Computed values

DFT-r2SCAN gives AgBF$_{4}$ (No. 62) a position of the strongest Raman peak of 776 1/cm, a percentage share of the strongest Raman line in the spectrum's area of 52, a scattering efficiency of the strongest Raman line of 15 ×10⁻⁹ per cm per sr, a differential Raman cross section per unit volume summed over all lines of 30 ×10⁻⁹ per cm per sr and an average ion-clamped dielectric constant of 2.25.
r2SCAN+rVV10 and r2SCAN predicts that GeAs$_{4}$S$_{8}$ (No. 216) has a position of the strongest Raman peak of 79 1/cm, a percentage share of the strongest Raman line in the spectrum's area of 77, a scattering efficiency of the strongest Raman line of 120000 ×10⁻⁹ per cm per sr, a differential Raman cross section per unit volume summed over all lines of 160000 ×10⁻⁹ per cm per sr and an average ion-clamped dielectric constant of 10.57.
DFT-r2SCAN predicts that CaAl2Se2S2 (Cccm) has a position of the strongest Raman peak of 322 1/cm, a percentage share of the strongest Raman line in the spectrum's area of 39, a scattering efficiency of the strongest Raman line of 590 ×10⁻⁹ per cm per sr, a differential Raman cross section per unit volume summed over all lines of 1500 ×10⁻⁹ per cm per sr and an average ion-clamped dielectric constant of 4.89.
DFT-r2SCAN gives PrZr$_{3}$F$_{15}$ (No. 160) a position of the strongest Raman peak of 653 1/cm, a percentage share of the strongest Raman line in the spectrum's area of 29, a scattering efficiency of the strongest Raman line of 16 ×10⁻⁹ per cm per sr, a differential Raman cross section per unit volume summed over all lines of 55 ×10⁻⁹ per cm per sr and an average ion-clamped dielectric constant of 2.43.
DFT-r2SCAN gives ordered In$_{0.5}$Ga$_{1.5}$O$_{3}$ (No. 2) a position of the strongest Raman peak of 178 1/cm, a percentage share of the strongest Raman line in the spectrum's area of 16, a scattering efficiency of the strongest Raman line of 25 ×10⁻⁹ per cm per sr, a differential Raman cross section per unit volume summed over all lines of 160 ×10⁻⁹ per cm per sr and an average ion-clamped dielectric constant of 3.85.
r2SCAN+rVV10 and r2SCAN predicts that Ag2S3 (Fdd2) has a position of the strongest Raman peak of 244 1/cm, a percentage share of the strongest Raman line in the spectrum's area of 21, a scattering efficiency of the strongest Raman line of 2100 ×10⁻⁹ per cm per sr, a differential Raman cross section per unit volume summed over all lines of 9800 ×10⁻⁹ per cm per sr and an average ion-clamped dielectric constant of 7.10.
r2SCAN+rVV10 and r2SCAN gives SrSn$_{3}$Se$_{4}$ (No. 6) a position of the strongest Raman peak of 117 1/cm, a percentage share of the strongest Raman line in the spectrum's area of 22, a scattering efficiency of the strongest Raman line of 41000 ×10⁻⁹ per cm per sr, a differential Raman cross section per unit volume summed over all lines of 190000 ×10⁻⁹ per cm per sr and an average ion-clamped dielectric constant of 13.34.
DFT-r2SCAN gives LBO (LiB$_{3}$O$_{5}$) a position of the strongest Raman peak of 764 1/cm, a percentage share of the strongest Raman line in the spectrum's area of 14, a scattering efficiency of the strongest Raman line of 7.9 ×10⁻⁹ per cm per sr, a differential Raman cross section per unit volume summed over all lines of 58 ×10⁻⁹ per cm per sr and an average ion-clamped dielectric constant of 2.56.